DFT results

Calculations on a single Ta adatom at an A step (with a square microfacet) of Ni(111) with transition-state theory on r²SCAN+rVV10 with RPBE's prefactor (remark: this method missed its lab check on barriers; the adatom is metastable, as it's lower once it enters or rearranges the surface) yield a hopping rate per path for step descent at 25 °C of 7e-09 s⁻¹, a hopping rate per path for step descent at 100 °C of 9.2e-05 s⁻¹, a hopping rate per path for step descent at 250 °C of 4.6 s⁻¹ and a hopping rate per path for step descent at 400 °C of 1900 s⁻¹.